At the PBEsol level, the (010) surface of Co3NiPd (Cmcm, No. 63) (11.2 Å thick film) shows a vacuum work function of 4.55 eV.

At the HISS level, a 2D sheet of Cl3Co shows an IP of 8.93 eV.